Calculated properties

* monoclinic Ni4Pt5 (C2/m, No. 12), (11-2) slab: DFT-r2SCAN electron work function 5.00 eV
* LuNi4As2 (P42/mnm), (211) surface, no spin: DFT-r2SCAN electron work function 4.38 eV
* cubic NiSn2 (Fm-3m, No. 225), (331) slab, no spin: DFT-r2SCAN electron work function 4.41 eV
* C14 TiZn2, (11-20) slab: DFT-r2SCAN electron work function 4.51 eV
* triclinic Mn4Al11, (012) slab: DFT-r2SCAN electron work function 4.22 eV
* monoclinic Ca3Pd7As4 (C2/m, No. 12), (100) slab: DFT-r2SCAN electron work function 3.96 eV
* Cs2CoF6 (Fm-3m), (110) surface, no spin: DFT-r2SCAN electron work function 7.23 eV
* rhombohedral V8Co (R-3, No. 148), (11-23) slab: DFT-r2SCAN electron work function 3.73 eV
* rock-salt YAs (Fm-3m, No. 225), (100) slab: r2SCAN+rVV10 electron work function 4.01 eV
* D0a TiCu3, (012) slab: DFT-r2SCAN electron work function 4.69 eV
* tetragonal Fe3Pt2 (I4/mmm, No. 139), (101) slab: DFT-r2SCAN electron work function 4.29 eV
* tetragonal NbSe4 (P4/mcc, No. 124), (110) slab: DFT-r2SCAN electron work function 4.20 eV
* monoclinic Ho6NiSe5 (C2/m, No. 12), (131) slab, no spin: DFT-r2SCAN electron work function 3.02 eV
* D022 VPt3 (I4/mmm, No. 139), (112) slab: DFT-r2SCAN electron work function 5.16 eV
* tetragonal La3Ni2B2N3 (I4/mmm, No. 139), (110) slab, no spin: DFT-r2SCAN electron work function 2.51 eV
* orthorhombic Hf2NbAl (Cmcm, No. 63), (010) slab: DFT-r2SCAN electron work function 4.56 eV